Calculated properties

| Crystal | Symmetry | System | Method | Remark | Result |
|---|---|---|---|---|---|
| BaSr3SbBr5 | Imm2, no. 44 | -2.4% biaxial strain in the (010) plane, other dimensions held | DFT-r2SCAN | - | computed energy gap 1.58 eV |
| TiWMoIr intermetallic | F-43m, no. 216 | - | DFT-PBEsol | - | lowest Γ-point phonon frequency excluding acoustic modes (imaginary reported as negative) 125.4 1/cm; electron-phonon coupling strength λ 0.751; electronic mean free path at T = 300 K 2.659 nm |
| In6P4SbAs | Cm, no. 8 | +3% biaxial strain in the (010) plane | rev-vdW-DF2 | - | computed energy gap 0.00 eV |
| HgZn3Te4 (mercury zinc telluride) | Pmm2, no. 25 | - | r2SCAN-L | doubtful: it includes the strain energy of another functional's geometry | formation enthalpy -0.42 eV per atom |